[r2SCAN+rVV10] F-terminated α-Al2O3(0001) (10.2 F/nm²), ligand transfer F* + SiCl3(CH3) → Cl* + SiFCl2(CH3), which hands Cl to a top Al atom (originally bonded to 2 O and 2 F), cell area 1.37 nm² (remark: the starting site has a lower form): r(Cl-Al) at the TS, bond formed = 2.21 Å, r(Si-F) at the TS, bond formed = 1.91 Å, silicon-chlorine distance in the transition-state geometry, for the bond that breaks = 2.53 Å, fluorine-aluminum distance in the transition-state geometry, for the bond that breaks = 1.77 Å, lower bound for the TS imaginary mode (magnitude) = 99 cm⁻¹
[DFT-r2SCAN] m-HfO2, Ni_{i}, lowest-energy configuration for each charge state (remark: not checked against measurements): relaxation volume in charge state +2 with the Fermi level at the valence band maximum = 6.0 Å^3, relaxation volume (charge state +2, electron reservoir at the CBM) = 7.7 Å^3, change in formation energy per unit tensile biaxial strain in the (001) plane for charge state +2 with the Fermi level at the valence band maximum = -137 meV/%, formation energy strain slope, uniaxial tension ∥ [100], q = +2, EF − E_VBM = 0 = -54 meV/%